DFT results

Compound; Symmetry; System; Method; Remark; Result
HfO2(001) (monoclinic, hydroxylated, bridging OH at 7.6 nm⁻²); -; F atom (bonded to Mo, and to Hf of the surface) of intact adsorbed MoF6, at a coverage of 0.95/nm²; r2SCAN on r2SCAN+rVV10 geometries; at best metastable, as a reacted form is lower; "ground-state QTAIM charge of F -0.69 e; final-state Bader charge of F, including the core-hole charge -0.01 e; adsorbate's uptake of Bader electrons in response to core ionisation (overstates the charge transfer) 0.19"
rutile GeO2; P42/mnm; F on O's site next to a vacancy of O, charge 0, spin 1/2, about C2v symmetry, nucleus: Ge with 4 O at 1.87 to 1.99 Å, with the most spin, mean of 2 alike; DD-PBE0 on HSE06 geometries; -; "CQ(⁷³Ge) 54.9 MHz; N↑ − N↓ in the atom's Voronoi cell 0.271 electrons"
MoP; P-6m2; Si migration by the interstitial mechanism; HSE06 on r2SCAN geometries; "not checked against measurements; a hybrid on so coarse a k-mesh is unreliable in a metal"; diffusion barrier along [001] 1.05 eV
O-site-doped InGaZnO4 (R3m, I/(I + O) = 1.56 at.%, N_I = 7.7×10²⁰ cm⁻³); -; Ga and Zn in separate layers, periodic neutral dopants, site beside 1 Ga and 3 Zn, undoped r2SCAN lattice, no SOC; TASK on r2SCAN geometries; not checked against measurements; EF relative to the CB edge (undoped host, equal number of excess electrons, jellium countercharge) 0.925 eV